First-principles data

Q: What does r2SCAN+rVV10 give for an O atom (bonded to Mo, and to In of the surface; one of 2 alike) of intact adsorbed MoO2Cl2 on bare InP (110) substrate (adsorption density 0.68 nm⁻²)?
A: The interatomic distance between bonded O and Mo atoms is 1.74 Å, the r(O_ads–In_surf) is 2.42 Å and the height z (z = 0 at the top heavy atom of the adsorbate-free surface) is 0.8 Å.